amorphous In-Ga-Zn-O (In:Ga:Zn = 3:2:1), O atom (bonded to 3 In; 2.59 Å from the defect) at interstitial H (charge -1; as H on metal; nearest metals In at 1.9 Å, In at 1.9 Å, Zn at 2.3 Å, In at 2.7 Å and Ga at 3.3 Å) by DFT-r2SCAN (remark: such values missed their lab check; a learned potential made the glass; usually not the lowest form at this charge) → ¹⁷O quadrupole coupling constant (C_Q) 5.57 MHz, η (EFG) 0.20